First-principles data

compound	case	theory	remark	result
otherwise H-terminated Si(001)-2×1	band of the bend of GeH bonded to Cl and two Si (the higher in wavenumber of 2 such; one mode per cell) at the reacting site before the step Cl* + H* → HCl(g) (with one atom from each of two neighbouring top atoms that aren't dimerised (GeH-Cl and GeH-H); each site atom also has an outer H), 2.4 nm² cell	DFT (PBEsol)	not checked against measurements; rough, from few k-points	IR intensity per cell summed over both in-plane directions 0.6 km/mol
HfO2(-111) (monoclinic, hydroxylated, terminal OH 2.3/nm², bridging OH 2.3/nm²)	band of the torsion of OH bonded to Hf (3 modes per cell), 1.3 nm² cell	DFT (PBEsol)	not checked against measurements; rough, from few k-points	IR intensity per cell summed over both in-plane directions 100 km/mol
alpha-cristobalite SiO2 (101) surface carrying 4.9 × 10¹⁴ single silanols/cm²	band of the bend of CH bonded to two C and Hf (the 2nd highest in wavenumber of 6 such; one mode per cell) at the reacting site after the step O-Hf(C5H5)(NMe2)2* → O-HfH(C5H5)(NMe2)* + MeN=CH2 (earlier: HfCp(NMe2)3 binds at O-H and loses NMe2 as HNMe2), 1.6 nm² cell	rev-vdW-DF2	not checked against measurements; the product may have lower forms	out-of-plane IR intensity per cell 0.2 km/mol
AlN(10-10) with 1 ML NH2 atop surface Al and 1 ML H atop surface N (one per site)	band of the N-H stretch of weakly hydrogen-bonded NH bonded to Al and Si (one mode per cell) at the reacting site after the step N-H* + SiMe3(NMe2) → N-SiMe3* + HNMe2, 0.9 nm² cell	DFT (PBEsol)	not checked against measurements; the product may have lower forms	out-of-plane IR intensity per cell 0.1 km/mol
H-terminated Ge(100)-(2×1) (one H per dimer atom)	band of the antisymmetric deformation of CH3 bonded to Si (6 modes per cell) at the reacting site after the step Ge-H* + SiMe3(NMe2) → Ge-SiMe3* + HNMe2, 1.3 nm² cell	DFT (PBEsol)	not checked against measurements; the product may have lower forms; rough, from few k-points	IR intensity per cell summed over both in-plane directions 42 km/mol
β-Si3N4(0001) with 6.0 NH2 and 6.0 NH per nm²	band of the symmetric N-H stretch of hydrogen-bonded NH2 bonded to Si (one mode per cell) at the reacting site before the step N-MoF5* + N2H4 → N-MoF4(NHNH2)* + HF (earlier: MoF6 binds at N-H and loses F as HF; one surface proton had also moved), 1.5 nm² cell	DFT (PBEsol)	not checked against measurements	out-of-plane IR intensity per cell 0.3 km/mol
hydroxylated α-Al2O3(0001), with 15.3 bridging OH per nm²	band of the O-H stretch of OH bonded to two Al (the lower in wavenumber of 2 such; 2 modes per cell) at the reacting site before the step O-H* + Hf(MeCp)2Me(OMe) → O-Hf(MeCp)2(OMe)* + CH4, 1.4 nm² cell	DFT (PBEsol)	not checked against measurements; rough, from few k-points	IR intensity per cell summed over both in-plane directions 54 km/mol
Si0.5Ge0.5(100), with OH on each dimer's Si and H on its Ge, on alternate sides of the row	band of the Si-O stretch of OH bonded to Si (mixed with the bend of OH bonded to Si; motion of the slab's own bonds; the lower in wavenumber of 2 such; 4 modes per cell), 1.2 nm² cell	rev-vdW-DF2	not checked against measurements; one random arrangement of the alloy	out-of-plane IR intensity per cell 260 km/mol